Computed values

| Crystal | Case | Functional | Remark | Lower limit of log10 of the uptake-rate ratio W(110)/TiO2 at 350 °C | Upper limit of log10 of the uptake rate on W(110) over that on TiO2 at 350 °C |
|---|---|---|---|---|---|
| bare W(110) versus amorphous TiO2 with 4.1 OH per nm² | initial uptake of tetrakis(dimethylamido)hafnium after the inhibitor acetic acid (100 Pa; a layer with a one-molecule gap in each cell wherever it stays), precursor at 10 Pa | transition-state theory on rev-vdW-DF2//r²SCAN+rVV10 (no better than guessing on published processes) | this method missed its lab check on sticking probabilities; first steps on ideal surfaces, not a film's selectivity; one patch of a glass that a learned potential made; the limits are for a further step that takes 1 s or no time; this approach missed its lab check on selectivity; uptake on TiO2 may be too high; uptake on W(110) is rough | -25.2 | -23.1 |